Calculated properties

the gas-phase reaction WOBr4 → WOBr3 + Br; a collision-limit estimate on r²SCAN-D4//PBE0-D3(BJ) with Lindemann falloff (remark: not checked against measurements); log10 of the upper-bound first-order rate constant (s⁻¹) at 300 °C under 100 Pa of N<sub>2</sub>: -3.9